4H-SiC (space group P6₃mc) with 1.56% of the C atoms replaced by Te (7.6×10²⁰ cm⁻³), periodic array of neutral dopants, hexagonal site beside 4 Si, at the undoped r2SCAN lattice, site symmetry m, no SOC
functional: LAK on r²SCAN geometries
remark: not checked against measurements; another form is close in energy, and other methods may prefer it; one dopant per cell can't show mixed charge states
no. of free carriers per dopant (host conduction or valence band): 0.00

β-Ga₂O₃:La (C2/m, [La] = 6.3×10²⁰ cm⁻³, on 1.67% of Ga sites), periodic neutral impurity centers, 6 O in the first coordination shell, pristine r2SCAN lattice vectors, non-SOC calculation
functional: LAK on r²SCAN geometries
remark: not checked against measurements
no. of free carriers per dopant (host conduction or valence band): 0.00